DFT results

Crystal	Space group	System	experiment	Theory	Remark	Result
Si3GeSn2	No. 44	-	-	GFN1-xTB (tight binding)	without LO-TO splitting	highest zone-center phonon 442 cm-1
B2 CoFe	Pm-3m	-	ordered moment = 2.9 μB (for Fe)	revPBE	-	density of states within about 0.2 eV of the Fermi level 0.692 states/eV per atom; spin polarisation near the Fermi level -60.01 %; largest spin moment on one atom 2.796 μB
Mn3SeO6	No. 146	-	-	r2SCAN+rVV10	doubtful: it includes the strain energy of another functional's geometry	formation energy -1.61 eV/atom
scandium tantalate	No. 7	-	-	vdW-DF-C09	-	volume 10.7 Å³/atom
LiYInP2	No. 47	-	-	PET-OMAD-S (machine-learned potential)	-	formation energy -0.70 eV/atom
InBPSb	No. 160	-	-	PET-OMat-S+D3(BJ) (machine-learned potential)	without LO-TO splitting	highest zone-center phonon 679 cm-1
W2SeTe3	P21/m	-	-	optB88-vdW	-	density of states within about 0.4 eV of the Fermi level 0.270 states/eV per atom
STO	No. 160	-	SrTiO3 (Pm-3m): density = 5.122 g/cm³ (293 K)	PBEsol	-	density 5.135 g/cm³; mean distance to the nearest neighbour 2.078 Å; lattice constant a 5.515 Å; lattice constant c 6.758 Å; mean distance from the Sr site to its 12 nearest neighbours 2.758 Å
ordered Ge0.625Si0.375	No. 156	-0.5% [11-20] uniaxial strain	-	GFN1-xTB (tight binding)	-	volume 23.4 Å³/atom
BTaC2	No. 186	-	-	PET-OMat-S (machine-learned potential)	-	formation energy 0.54 eV/atom
ordered Ga2S1.5Te1.5	No. 12	-	-	rVV10	-	volume 24.9 Å³/atom
BiVTe4	No. 10	-	-	r2SCAN+rVV10	-	magnetic moment 0.19 μB/atom